First-principles data

Q: What does r²SCAN give for rhombohedral Mg2ScPd9 (space group R-3m, rhombohedral)?
A: The N(E) within ~0.4 eV of E_F is 0.612 states/eV per atom.

Task: estimate the GGA-PBEsol result for hexagonal Nb3AlN2 (space group P6_3/mmc, hexagonal) (-2% (0001) biaxial strain).
Answer: N(E) within ~0.4 eV of E_F 0.606 states/eV per atom, strain energy E_s 12.82 meV/atom and mean biaxial stress (tension positive) -7.460 GPa

Task: estimate the GGA-PBEsol result for orthorhombic TiAl3Cu12 (space group Fmm2, orthorhombic) (uniaxially strained by +1% along [100]).
Answer: N(E) within ~0.4 eV of E_F 0.321 states/eV per atom, strain energy E_s 0.794 meV/atom and uniaxial stress (tension positive) 2.261 GPa

Q: What does r²SCAN give for monoclinic Mn2RhSe4 (space group C2/m, monoclinic) (ferromagnetic alignment)?
A: The N(E) within ~0.4 eV of E_F is 0.429 states/eV per atom, the spin polarisation in the vicinity of the Fermi level is 47.02 % and the maximum site-projected spin moment is 4.153 μB.

Q: What does DFT-LDA give for Sc2In2Al3Sb7 (space group Cm)?
A: The N(E) within ~0.4 eV of E_F is 0.482 states/eV per atom.

Q: What does GGA-PBEsol give for rhombohedral V7Cr6 (space group R-3m, rhombohedral) (+4.5% (0001) biaxial strain) (remark: doubtful: the average over energy may be far from the value at the Fermi level itself, and can even change the other way)?
A: The N(E) within ~0.4 eV of E_F is 1.068 states/eV per atom.

Task: estimate the HSE result for trigonal Ba3Au2Zn2P4 (space group P-3m1, trigonal) (at 8 gigapascals).
Answer: N(E) within ~0.4 eV of E_F 0.101 states/eV per atom

Task: estimate the r²SCAN result for triclinic Y2Ag2MgGa2 (space group P1, triclinic) (ordered variant in P1).
Answer: N(E) within ~0.4 eV of E_F 0.548 states/eV per atom and ΔE vs. C2/m order 40.93 meV/atom

Q: What does r²SCAN give for Hf3TiC2Se2 (space group P-3m1) (on the lattice of Hf3TiC2S2)?
A: The N(E) within ~0.4 eV of E_F is 0.198 states/eV per atom.

Task: estimate the HISS+SOC result for La4PtSeS2 (space group Imma) (Imma order with 46% unlike pairs).
Answer: N(E) within ~0.4 eV of E_F 0.496 states/eV per atom

Q: What does optB86b-vdW+SOC give for Fe13CoIr2 (space group P4/mmm)?
A: The N(E) within ~0.4 eV of E_F is 0.921 states/eV per atom, the maximum site-projected spin moment is 2.454 μB and the maximum on-site orbital magnetic moment (absolute value) is 0.078 μB.

Task: estimate the rev-vdW-DF2 result for ScGeTe4 (space group Cmc21) (at 6 GPa).
Answer: N(E) within ~0.4 eV of E_F 0.403 states/eV per atom

Q: What does HSE give for monoclinic Ti2ZrMoS8 (space group P2/m, monoclinic) (under uniaxial strain of -2.25% in the [100] direction, other dimensions fixed)?
A: The N(E) within ~0.4 eV of E_F is 0.106 states/eV per atom, the spin polarisation in the vicinity of the Fermi level is 71.01 % and the maximum site-projected spin moment is 1.464 μB.

Task: estimate the GGA-PBEsol result for hexagonal ZrMn6AlIn3Sn2 (space group P-6m2, hexagonal) ((0001)-layered antiferromagnetic order).
Answer: N(E) within ~0.4 eV of E_F 1.005 states/eV per atom, maximum site-projected spin moment 2.296 μB and energy relative to the FM-initialized state 41.01 meV per Mn atom

Task: estimate the r²SCAN result for orthorhombic CoRuZrSi2 (space group F222, orthorhombic).
Answer: N(E) within ~0.4 eV of E_F 0.457 states/eV per atom

Task: estimate the r²SCAN result for hexagonal Ti4InAs3 (space group P6_3/mmc, hexagonal) (+1% (11-20) biaxial strain).
Answer: N(E) within ~0.4 eV of E_F 0.650 states/eV per atom, strain energy E_s 1.784 meV/atom and mean biaxial stress (tension positive) 1.776 GPa

Task: estimate the r²SCAN result for cubic LiTiPtGa (space group P-43m, cubic).
Answer: N(E) within ~0.4 eV of E_F 0.400 states/eV per atom and ΔE vs. F-43m order 277.4 meV/atom

Q: What does GGA-PBEsol give for tetragonal Sr3TiFe2O9 (space group P4/mmm, tetragonal) (under uniaxial strain of +1.6% in the [110] direction, other dimensions fixed)?
A: The N(E) within ~0.4 eV of E_F is 0.208 states/eV per atom, the spin polarisation in the vicinity of the Fermi level is -32.68 %, the maximum site-projected spin moment is 2.688 μB, the strain energy E_s is 2.570 meV/atom and the uniaxial stress (tension positive) is 4.913 GPa.

Task: estimate the r²SCAN result for orthorhombic Nb3Co4Ge4 (space group Immm, orthorhombic).
Answer: N(E) within ~0.4 eV of E_F 0.622 states/eV per atom, Hill shear modulus 100.9 GPa, VRH Young's modulus 260.5 GPa, Poisson's ratio (Voigt–Reuss–Hill average) 0.291, longitudinal sound speed in the polycrystalline material 6.228 km/s and polycrystalline transverse sound velocity 3.381 km/s

Q: What does GFN1-xTB (tight binding) give for trigonal NbSeS (space group P-3m1, trigonal) (12% unlike-species pairs, P-3m1 ordering)?
A: The N(E) within ~0.4 eV of E_F is 0.988 states/eV per atom and the total energy with respect to the P-3m1 configuration with 25% unlike-atom pairs is -53.88 meV/atom.

Task: estimate the HSE result for MnFe4Co2Pd (space group P42/mmc).
Answer: N(E) within ~0.4 eV of E_F 0.305 states/eV per atom, spin polarisation in the vicinity of the Fermi level -24.51 % and maximum site-projected spin moment 3.909 μB

Task: estimate the r2SCAN+D3(BJ) result for triclinic V8O15 (space group P-1, triclinic).
Answer: N(E) within ~0.4 eV of E_F 0.401 states/eV per atom, spin polarisation in the vicinity of the Fermi level 99.81 % and maximum site-projected spin moment 1.202 μB

Task: estimate the GGA-PBEsol result for trigonal V3MnGa2C2 (space group P3m1, trigonal).
Answer: N(E) within ~0.4 eV of E_F 0.650 states/eV per atom, spin polarisation in the vicinity of the Fermi level 8.79 % and maximum site-projected spin moment 1.588 μB

Task: estimate the r²SCAN result for Mn3Cu (space group Pmmn) (remark: doubtful).
Answer: N(E) within ~0.4 eV of E_F 0.768 states/eV per atom, spin polarisation in the vicinity of the Fermi level -33.56 % and maximum site-projected spin moment 2.919 μB